First-principles data

MoSi2-type Ti<sub>2</sub>Pd [I4/mmm], Ge dopant on a Ti site, substitution level 1/18 by MACE-MPA-0 (machine-learned potential) => energy of substitution -0.4 eV
trigonal Rh<sub>2</sub>Ga<sub>2</sub>Ge [P-3m1] by PBEsol => frequency of the lowest Γ-point optical mode (negative values denote imaginary frequencies) 122.2 1/cm
ScCuZrSe4 [Imma], Sr substituting for Sc, 1 in 4 by HSE06 => calculated largest E<sub>g</sub> near the Fermi energy 0.600 eV, calculated gap between the highest occupied and lowest unoccupied levels 0.000 eV
cubic MgRh<sub>2</sub> [Fd-3m], In dopant on a Mg site, substitution level 1/8 by optB88-vdW (remark: doubtful: it includes the strain energy of another functional's geometry) => energy of substitution 0.3 eV
Ti2TaMo3 [P3m1] by EAM (force field) => C44 69.00 GPa, VRH Poisson's ratio 0.315, polycrystalline longitudinal sound velocity 5.492 km/s, aggregate shear-wave velocity V<sub>S</sub> 2.852 km/s, Debye temperature Θ<sub>D</sub> from the average sound velocity 372.2 K
cubic CsKLiAlH<sub>6</sub> [F-43m] by HSE06 => B<sub>0</sub> 28 GPa
orthorhombic ordered Sc<sub>0.25</sub>Al<sub>0.75</sub>N [Amm2], As dopant on a N site (next to 4 Al), substitution level 1/32 by optB88-vdW => calculated largest E<sub>g</sub> near the Fermi energy 2.175 eV, calculated gap between the highest occupied and lowest unoccupied levels 2.175 eV
monoclinic Pb<sub>2</sub>Ti<sub>4</sub>O<sub>9</sub>ClF [Cm] by LDA (remark: doubtful) => effective mass of electrons 1.77 m0
CaNi4Sb2 [I4/mcm] by r2SCAN => mean density of states in a window of roughly ±0.4 eV centred on E<sub>F</sub> 0.594 states/eV per atom
tetragonal Ca<sub>2</sub>MgPd<sub>3</sub>Sb<sub>4</sub> [P-4m2], Cd dopant on a Ca site, substitution level 1/8 by r2SCAN => a 4.389 Å, lattice parameter c 11.99 Å, mean distance between the dopant and its 16 nearest neighbours 3.525 Å, atomic volume change ΔΩ/Ω<sub>0</sub> -0.320 %
monoclinic La<sub>8</sub>Al<sub>2</sub>Sb<sub>2</sub>SeS<sub>3</sub> [C2/m] by r2SCAN => mean atomic volume 30 A^3/atom
orthorhombic Sr<sub>2</sub>LaRh<sub>4</sub>Sb<sub>3</sub> [C222], Ru dopant on a Rh site (site 1 of 3), substitution level 1/12 by MS1 (remark: doubtful: it includes the strain energy of another functional's geometry) => energy of substitution 0.7 eV
rhombohedral SrSnS<sub>3</sub> [R-3] by r²SCAN+rVV10 => mean atomic volume 26 A^3/atom
SiSbSe3 [R-3], sheet, 1 layer by rVV10 => harmonic mean of the directional hole effective masses 0.706 m0
monoclinic InGa<sub>2</sub>Al<sub>5</sub>As<sub>8</sub> [Cm] by M05-2X => calculated largest E<sub>g</sub> near the Fermi energy 3.912 eV, calculated gap between the highest occupied and lowest unoccupied levels 3.912 eV
rhombohedral Na<sub>2</sub>LaO<sub>6</sub>I [R-3], Ba dopant on a La site, substitution level 1/7 by r2SCAN => total spin moment m<sub>s</sub> of the cell 0.999 Bohr magnetons, maximum local spin moment 0.037 Bohr magnetons
orthorhombic TaTiMo<sub>2</sub>Al<sub>12</sub> [Fmmm], Ga dopant on an Al site (next to 8 Al and 4 Mo), substitution level 1/24 by MACE-MPA-0 (machine-learned potential) => energy of substitution 0.3 eV
tetragonal ordered Ag<sub>3</sub>Ga<sub>0.5</sub>Al<sub>0.5</sub> [P4/mmm], neutral antisite Ag on the Al sublattice, calculated in a cell of 32 atoms by r²SCAN+D3(BJ)-ATM => mean density of states in a window of roughly ±0.4 eV centred on E<sub>F</sub> 0.267 states/eV per atom
TiGe, slab cut parallel to the (001) plane, ~9 Å thick, outermost Ti replaced by Zr by WC => mean density of states in a window of roughly ±0.2 eV centred on E<sub>F</sub> 0.379 states/eV per atom
NiZrP2 [P4/nmm], (100) surface, 7.2 Å film by PBEsol => mean density of states in a window of roughly ±0.2 eV centred on E<sub>F</sub> 0.661 states/eV per atom
monoclinic BaCuSi<sub>2</sub>P<sub>3</sub> [P2<sub>1</sub>/m], Pb dopant on a Si site, substitution level 1/8 by r2SCAN => energy of substitution 1.6 eV
VSn, slab cut parallel to the (10-11) plane, ~8 Å thick, outermost Sn replaced by Ge by PBEsol => avg. NN distance r<sub>NN</sub> 2.535 Å, thickness d from the bottommost to the topmost atom 6.538 Å, d<sub>NN</sub> between a substituted site and the rest of the film 2.457 Å
rhombohedral ruthenium metal (Ru) [R-3m], (0001) face, 17.1 Å slab by optB86b-vdW => work function Φ 5.2 eV [experiment: Ru (P63/mmc): work function 5.52 eV (single crystal, (0001) face, photoemission)]
Nb3TeI7 [P3m1], sheet, 3 layers by PET-OMat-S+D3(BJ) (machine-learned potential) => cleavage energy E<sub>cl</sub> 0.3 J m⁻²
tetragonal NbIr [P4/mmm], Y dopant on a Nb site, substitution level 1/16 by PET-OMAD-S (machine-learned potential) => energy of substitution 0.4 eV
Mn6B2Si [Immm], neutral B vacancy (10-fold site), 36-atom cell, from the pure elements by PBEsol (remark: doubtful: the cells may be in different spin or electronic states, so their differences needn't come from the stated change) => formation energy 2.2 eV
Pd6Cu2Ge [C2/m], (100) surface, 8.0 Å film by PET-OMat-S (machine-learned potential) => E<sub>surf</sub> 1.4 J m⁻²
orthorhombic Y<sub>5</sub>Ir<sub>2</sub>Ga [Fmmm], Sn dopant on a Ga site, substitution level 1/4 by BEEF-vdW => mean density of states in a window of roughly ±0.4 eV centred on E<sub>F</sub> 0.953 states/eV per atom
orthorhombic YAg<sub>2</sub>Al<sub>2</sub> [Cmme], Zn dopant on an Al site (5-fold site), substitution level 1/12 by r2SCAN => energy of substitution 0.4 eV
rhombohedral HfNb<sub>2</sub>Cr<sub>2</sub>N<sub>5</sub> [R3m], Fe dopant on a Cr site (site 1 of 2), substitution level 1/8 by PBEsol (remark: doubtful) => mean density of states in a window of roughly ±0.4 eV centred on E<sub>F</sub> 0.367 states/eV per atom, electron spin polarization in an energy window around E<sub>F</sub> -9.47 %, total spin moment m<sub>s</sub> of the cell 11.88 Bohr magnetons, maximum local spin moment 2.019 Bohr magnetons
trigonal La<sub>2</sub>Pd<sub>6</sub>Zn [P-3m1], neutral missing La atom, 27-atom supercell, referenced to the pure elements by SOGGA11 (remark: doubtful: it includes the strain energy of another functional's geometry) => formation energy 4.8 eV
monoclinic Mg<sub>6</sub>SSe<sub>5</sub> (010) surface [C2/m], 17.2 Å slab by HSEsol => calculated energy band gap 2.0 eV